At the DFT-LDA level, a neutral missing As atom (VAs) in cubic indium monoarsenide (F-43m) (32-site supercell) shows an average outward relaxation of the first-neighbor shell around the defect of -0.329 Å and a maximum atomic displacement in the host lattice of 0.329 Å.

At the DFT (PBE) level, PtZrS2Te2 (Pm) (remark: doubtful: it includes the strain energy of another functional's geometry) shows an E_f of -0.7 eV atom⁻¹.

According to DFT (PBE), CrTi2N3 (Immm) has a DOS near EF (about ±0.4 eV) of 0.389 states/eV per atom, a spin polarization near EF of -14.38 % and a maximum local spin moment of 2.072 μ_B.

According to DFT (PBEsol), the (11-20) surface of CoPtNi (P3m1) (5.2 Å film) has a DOS near EF (about ±0.2 eV) of 1.248 states/eV per atom, a spin polarization near EF of -69.16 % and a maximum local spin moment of 2.049 μ_B.